First-principles data

HISS gives Rh on Si's site in β-Si3N4 (P63/m) (net spin 0 μB at charge +1 and 1 μB at charge 0) (remark: such values missed their lab check) a relaxation energy in charge state +1, from the equilibrium geometry of charge state 0 of 0.75 eV, a Huang–Rhys factor on the q = +1 potential energy surface, starting from the q = 0 structure of 14, a ħω_eff, charge state q = +1, along the +1/0 configuration coordinate of 43 meV, a relaxation energy in charge state 0, from the equilibrium geometry of charge state +1 of 0.80 eV, a Huang–Rhys factor on the q = 0 potential energy surface, starting from the q = +1 structure of 15 and a ħω_eff, charge state q = 0, along the +1/0 configuration coordinate of 45 meV.
HSE06 gives the V_O–P_Si center in alpha-quartz silicon(IV) oxide (net spin 1 μB at charge 0 and 0 μB at charge -1, in a metastable form at charge -1) (remark: such values missed their lab check) a relaxation energy in charge state 0, from the equilibrium geometry of charge state -1 of 1.39 eV, a Huang–Rhys factor on the q = 0 potential energy surface, starting from the q = -1 structure of 36, a ħω_eff, charge state q = 0, along the 0/-1 configuration coordinate of 32 meV, a relaxation energy in charge state -1, from the equilibrium geometry of charge state 0 of 1.51 eV, a Huang–Rhys factor on the q = -1 potential energy surface, starting from the q = 0 structure of 36 and a ħω_eff, charge state q = -1, along the 0/-1 configuration coordinate of 35 meV.
r2SCAN gives Hg_Hf in baddeleyite-type hafnium(IV) oxide (net spin 0 μB at charge 0 and 1 μB at charge -1) (remark: a lower electronic state was found; such values missed their lab check) a relaxation energy in charge state 0, from the equilibrium geometry of charge state -1 of 0.44 eV and a relaxation energy in charge state -1, from the equilibrium geometry of charge state 0 of 4.11 eV.
DD-r2SCAN gives the V_Si–Te_Si center in elemental silicon-I (net spin 2 μB at charge 0 and 1 μB at charge -1) (remark: the spin is unsure; such values missed their lab check) a relaxation energy in charge state 0, from the equilibrium geometry of charge state -1 of 0.19 eV, a Huang–Rhys factor on the q = 0 potential energy surface, starting from the q = -1 structure of 12, a ħω_eff, charge state q = 0, along the 0/-1 configuration coordinate of 16 meV, a relaxation energy in charge state -1, from the equilibrium geometry of charge state 0 of 0.17 eV, a Huang–Rhys factor on the q = -1 potential energy surface, starting from the q = 0 structure of 11 and a ħω_eff, charge state q = -1, along the 0/-1 configuration coordinate of 15 meV.
r2SCAN gives the V_C–V_C center in 4H-carborundum (on the quasi-cubic site of C and the quasi-cubic site of C, net spin 1 μB at charge -1 and 0 μB at charge -2) (remark: such values missed their lab check) a relaxation energy in charge state -1, from the equilibrium geometry of charge state -2 of 0.41 eV, a Huang–Rhys factor on the q = -1 potential energy surface, starting from the q = -2 structure of 14, a ħω_eff, charge state q = -1, along the -1/-2 configuration coordinate of 25 meV, a relaxation energy in charge state -2, from the equilibrium geometry of charge state -1 of 0.36 eV, a Huang–Rhys factor on the q = -2 potential energy surface, starting from the q = -1 structure of 9.2 and a ħω_eff, charge state q = -2, along the -1/-2 configuration coordinate of 32 meV.